First-principles data

compound & space group & method & bulk modulus [GPa] \\
\hline
Pd-Ni-Sn compound PdNi$_3$Sn$_3$ & Cm & PET-OMat-S (machine-learned potential) & 108 \\
yttrium tantalum sulfide (Y$_3$TaS$_7$) & Cmcm & MACE-MPA-0 (machine-learned potential) & 77 \\